Calculated properties

DD-PBE0 run on substitutional N on the O site in amorphous In-Ga-O (In:Ga = 3:1), at an O site originally bonded to Ga at 1.91 Å, In at 2.20 Å, In at 2.21 Å, In at 2.33 Å (remark: a learned potential made the glass; not checked against measurements, and a related check on crystals missed; one site in one model) finished: energy of reaction of ½N₂ with the oxygen vacancy of charge 0 to give a filled site of charge -1 (Fermi level at the bottom of the conduction band, negative if energetically favourable) = -0.52 eV, energy of reaction of ½N₂ with the oxygen vacancy of charge +2 to give a filled site of charge -1 (Fermi level at the bottom of the conduction band, negative if energetically favourable) = -0.19 eV
r2SCAN on HSE06 geometries run on α-quartz silica, copper-carbon pair (Cuᵢ–C_O), charge 0, spin 1/2, about C1 symmetry, nucleus: O with 2 Si at 1.61 to 1.63 Å, 3.71 Å from the atom with the most spin finished: ¹⁷O nuclear quadrupole coupling e²Qq/h = -5.38 MHz, site spin magnetisation (Voronoi-cell integration) = 0.006 electrons
r2SCAN with HSE06 band edges run on ScAl₇N₈ [Cm], silver substituting for scandium (Ag_Sc), an ordered alloy (remark: the carriers may be the host's own; a charge may not be stable) finished: maximum stable charge state = 2 e
B2GP-PLYP-D3(BJ)//ωB97X-D3(BJ) run on negative-ion formation pathway Al(SiH₃) + e⁻ → SiH₃⁻ + Al in the gas phase (remark: not checked against measurements) finished: reaction threshold energy from thermochemistry at 0 K = 1.14 eV
r2SCAN-D4//ωB97X-D3(BJ) run on gaseous TaCl(OH), name: chloro(hydroxo)tantalum (remark: not checked against measurements; a ground state's spin is unsure) finished: first vertical ionization energy = 7.58 eV, first adiabatic ionization energy = 7.22 eV, vertical EA = 0.77 eV, adiabatic electron affinity (EA_a) = 0.78 eV, vertical electron detachment energy of the anion = 0.82 eV
transition-state theory on r2SCAN+rVV10 run on organosilica glass (SiCOH) with Si:CH3 = 3:1 (model composition Si₃₀C₁₀O₅₅H₃₀), one CO2 molecule, at one cell's bottleneck, centred 2.33 Å from the nearest atom of the undisturbed glass, closest contact O to H 2.23 Å (remark: not checked against measurements; the glass is a bond-switching model; uncertain by an order of magnitude or more; a real film may be far more permeable) finished: log10(P in mol/m/s/Pa) for the given cell, dilute-gas regime, 200 °C = -13.9, log10(P in mol/m/s/Pa) for the given cell, dilute-gas regime, 400 °C = -14.0
B3LYP-D4/C-PCM with no outer waters run on [Ni(OH)(H₂O)₅]²⁺ complex in water, octahedral, quartet (remark: a ligand is largely a radical, so the oxidation state is only formal) finished: length of the Ni–O(H) bond = 1.910 Å, r_min(Ni–O_water) = 2.068 Å, maximum Ni–O distance to coordinated water = 2.080 Å
HISS run on bixbyite In2O3 [Ia-3], Li on In's site, on the In site with 6 O neighbours at a mean 2.19 Å, net spin 1 μB at charge +1 and 0 μB at charge 0 (remark: the same atoms are lower as another defect; the carrier changes its orbital on the way; the host also self-traps holes; from an extrapolated curve; such barriers missed their lab check, and real ones can be far lower) finished: classical hole capture barrier at charge 0 from the configuration coordinate diagram = 0.01 eV
r2SCAN+rVV10 run on tetragonal (P42/nmc) Hf0.25Zr0.75O2 with Ge on 6.25% of the cation sites, stress-free, one quasi-random Zr23Hf7Ge2O64 cell finished: effective number of nearest neighbors of Ge = 4.0, average bond distance of Ge to its bonded neighbors = 1.798 Å, effective number of nearest neighbors of Zr = 6.5, average bond distance of Zr to its bonded neighbors = 2.141 Å, effective number of nearest neighbors of Hf = 6.6, average bond distance of Hf to its bonded neighbors = 2.137 Å
CCSD(T)//ωB97X-D3(BJ) run on gas-phase dissociative electron attachment e⁻ + dmbd → CH3C(CH2)C(CH)CH3⁻ + H, parent molecule: 2,3-dimethyl-1,3-butadiene (remark: not checked against measurements) finished: reaction threshold energy from thermochemistry at 0 K = 3.69 eV
rev-vdW-DF2 run on MoCp(CO)2(NO) adsorbed on Mo(110) precovered with 11.4 O per nm², 1.75 nm² cell (remark: the layer rearranges into a higher form than its reference, and a lower one may exist; the layer has a lower arrangement that the search missed) finished: total net Bader charge summed over the adsorbate atoms = -1.24 e, adsorption-induced work function change = -0.74 eV, ω_max of the adsorbate (harmonic) = 3161 cm-1
r2SCAN-D4//ωB97X-D3(BJ) run on ionizing electron–SiF₂(NCO) collision in the gas phase that yields the SiF₂ cation, a neutral NCO fragment and 2 free electrons (remark: not checked against measurements) finished: reaction threshold energy from thermochemistry at 0 K = 13.68 eV
PBEsol run on copper [Fm3̄m], atomic fluorine adsorbed on the (100) surface, unreconstructed, with the step along [011], on the vicinal (9 -1 1) surface with terraces 11.4 Å wide, one F per 7.6 Å of step, with F at the step, bonded to 1 Cu of the step's edge finished: height relative to the unrelaxed step edge = 1.53 Å, lateral distance from the unrelaxed step edge (positive towards the lower terrace) = 0.89 Å, d_min(F-Cu) = 1.80 Å
r2SCAN-D4/SMD//B3LYP-D4 run on aqueous cleavage of the Si-Si bond of Si(AsH2)(SiH3)(OH)-SiH3 (a cluster model of silicon with arsenic) by F⁻, 3 further explicit waters, etchant at 1 mol/L, an alternative to the lowest path found, associative path (remark: this method missed its lab check) finished: Gibbs free energy barrier at 25 °C (largest rise from the reactants or any preceding minimum) = 69.7 kJ/mol
optB88-vdW//rev-vdW-DF2 run on Ir(C₂H₅)F₅(ads) → IrF₅(ads) + C₂H₅(ads) on mixed-terminated (Al/Ir) IrAl(110) (remark: the same calculation in rev-vdW-DF2 missed its lab check; only an estimate, as no saddle converged) finished: transition-state energy relative to the adsorbed reactant = 0.73 eV
PBEsol + Kubo-Greenwood run on scandium monosilicide [Cmcm], random distribution of Sc on the Si sublattice, 6.2 per 100 lattice sites, or 12% of the Si sites, atoms at rest, averaged over directions (remark: not checked against measurements) finished: residual resistivity ρ_0 = 159 uOhm cm, ratio of residual resistivity ρ_0 to defect content = 25 μΩ cm per % of sites